{"compound": "YSc2AlN4", "space_group": "Pmmm", "method": "PET-OMat-S (machine-learned potential)", "formation energy per atom [eV per atom]": -1.6}
{"compound": "MgV2O6", "space_group": "C2/m", "method": "AM05", "formation energy per atom [eV per atom]": -2.4, "lab value": "formation enthalpy = -2208.3 kJ/mol, or -2.5431 eV/atom (298 K)"}
{"compound": "ordered Ge0.4Sn0.6S0.4Se1.6", "space_group": "P3m1", "method": "rev-vdW-DF2", "formation energy per atom [eV per atom]": -0.3}
{"compound": "Ru2PtNiAl4", "space_group": "P4mm", "method": "DFT-LDA", "formation energy per atom [eV per atom]": -0.8}
{"compound": "Ag2PuCl6", "space_group": "C2/m", "method": "PET-OMat-S (machine-learned potential)", "formation energy per atom [eV per atom]": -1.4}
{"compound": "Bi10Te3", "space_group": "R-3m", "method": "DFT-LDA", "remark": "doubtful: it includes the strain energy of another functional's geometry", "formation energy per atom [eV per atom]": -0.1}
{"compound": "TiCoIrAg", "space_group": "P4222", "method": "DFT (PBEsol)", "formation energy per atom [eV per atom]": -0.1}
{"compound": "Fe3GaGe2", "space_group": "P6/mmm", "method": "PET-OMat-S (machine-learned potential)", "formation energy per atom [eV per atom]": -0.2}
{"compound": "CoTi2Te4", "space_group": "C2/m", "method": "N12", "formation energy per atom [eV per atom]": -0.6}
{"compound": "Ir3PtPd3Al", "space_group": "C2/c", "method": "BEEF-vdW", "remark": "doubtful: it includes the strain energy of another functional's geometry", "formation energy per atom [eV per atom]": -0.1}
{"compound": "SrSiVSbO8", "space_group": "P3", "method": "mBEEF", "formation energy per atom [eV per atom]": -2.4}
{"compound": "MoPd5Si4", "space_group": "P4/mmm", "method": "DFT (PBEsol)", "formation energy per atom [eV per atom]": -0.3}